SrMg2Zn9 (C2/m), neutral Zn vacancy (site 1 of 3), 36-atom cell by vdW-DF2 → density of states within about 0.4 eV of the Fermi level 0.268 states/eV per atom